HSEsol gives Hg2GaSCl2 [C2/m] a calculated least direct gap of 2.71 eV, a calculated band gap with spin-orbit coupling of 2.54 eV, a density of 5.01 g/cm³ and an energy above competing phases of 24 meV/atom.

DFT-HSE06 predicts that MgAl2Te4 [P-42m] has a calculated least direct gap of 2.38 eV.

DFT-HSE06 predicts that YAgMgTe3 [R3m] has a calculated least direct gap of 2.49 eV.

DFT-HSE06 predicts that GdB3O6 [C2/m] has a calculated least direct gap of 7.51 eV.

DFT-r2SCAN gives Mg4HfN4 [R-3m] a calculated least direct gap of 3.01 eV.

DFT-HSE06 gives Os3P3Te2Se [P2_1/c] a calculated least direct gap of 2.14 eV.

r²SCANh predicts that BaTaNbO6 [R3] has a calculated least direct gap of 5.52 eV, a calculated band gap with spin-orbit coupling of 5.47 eV, a density of 5.58 g/cm³ and an energy above competing phases of 55 meV/atom.

DFT-HSE06 predicts that Cs3TaTe2S2 [Pnma] has a calculated least direct gap of 2.79 eV.